Q: What does DFT-HSE06 give for a defect pair of Ga replacing Zr and Hf replacing Zr in monoclinic ZrO₂ (charge 0, spin 1/2, about C1 symmetry, nucleus: Zr with 7 O at 2.03 to 2.28 Å, 2.28 Å from the atom with the most spin) (remark: a lower, rearranged state exists; the isotropic part lacks core polarization)?
A: The ⁹¹Zr anisotropic hyperfine coupling constant b (A∥ = a + 2b) is 0.62 MHz.

Task: estimate the r2SCAN on HSE06 geometries result for Y on Zr's site next to interstitial H in HfZrO4 in Pc (polar orthorhombic phase, Hf and Zr in alternate (001) planes, charge -1, spin 1/2, about C1 symmetry, nucleus: Zr with 7 O at 2.04 to 2.31 Å, 3.55 Å from the atom with the most spin) (remark: hardly checked against measurements for such a metal; this charge is never the stable one; the orbital term is left out, and may be large; the isotropic part lacks core polarization; in a test radical the isotropic part was over 25% off the all-electron value).
Answer: ⁹¹Zr anisotropic hyperfine coupling constant b (A∥ = a + 2b) -0.67 MHz

Task: estimate the DD-PBE0 on HSE06 geometries result for a defect pair of P replacing Si and Y replacing Zr in zircon-type ZrSiO₄ (charge +1, spin 1/2, about Cs symmetry, nucleus: Zr with 8 O at 2.06 to 2.28 Å, 2.28 Å from the atom with the most spin) (remark: the isotropic part lacks core polarization).
Answer: ⁹¹Zr anisotropic hyperfine coupling constant b (A∥ = a + 2b) 0.39 MHz